DFT results

We ran r²SCAN on r²SCAN+rVV10 geometries on a C atom (in C4H12N, which has no bond to the surface; bonded to 2 H, N and C; one of 2 alike) of reacted HNEt2 (turned into C4H12N (with H from the slab, with no bond to the surface)) on α-cristobalite SiO2(101) with 4.9 Q³ silanols/nm² (surface concentration Γ = 0.61 nm⁻²) (remark: other products may be lower) and found that its ground-state QTAIM charge of C is 0.31 e, its Bader atomic charge q(C) in the core-hole final state, hole charge counted is -0.78 e, its Bader electrons gained by the adsorbate upon core-hole creation (overestimates the charge transfer) is 0.08 and its difference between the highest and lowest initial-state C 1s shifts of like atoms is 0.22 eV.